Calculated properties

DFT (r2SCAN) run on ordered Rb2Se0.5Te0.5 in R-3m, no. 166 finished: volume = 47.8 Å³/atom
hybrid DFT (HSE06) run on GaNZr2(11-20) in R3m, no. 160, film thickness 6.4 Å finished: calculated bandgap energy = 0.00 eV
r²SCAN+D3(BJ)-ATM run on CdHfF6 in Fm-3m, (001) surface, 12.6 Å film finished: ionization potential = 9.97 eV
PET-MAD-S 1.6 (machine-learned potential) run on Zr5TaRu8Ga2 in P2/m finished: polycrystalline shear modulus in the Voigt-Reuss-Hill approximation = 93.50 GPa, modulus of elasticity (Hill average) = 238.4 GPa, frequency of the highest optical mode at Γ in the computed cell = 268.4 cm⁻¹, ν_VRH = 0.275, longitudinal acoustic velocity (polycrystalline average) = 5.440 km s⁻¹, S-wave velocity of the polycrystalline material = 3.032 km s⁻¹
hybrid DFT (HSE06) run on AlSe8W4(001) in F-43m, no. 216, film thickness 15.2 Å finished: calculated bandgap energy = 0.00 eV
revTPSS run on PbS in P63/mmc, (11-20) surface, 10.2 Å film finished: electron work function = 4.18 eV; vs experiment: PbS (Fm-3m): work function = 4.8 eV
CAM-B3LYP run on triclinic CaGe2O5, ruthenium-for-germanium substitution (RuGe) (site 3 of 3), substituted fraction x = 1/8 finished: calculated largest energy gap near the Fermi level = 6.296 eV, calculated gap between the highest occupied and lowest unoccupied levels = 6.296 eV
TM run on MoPt3 in P63/mmc, no. 194 finished: volume = 15.1 Å³/atom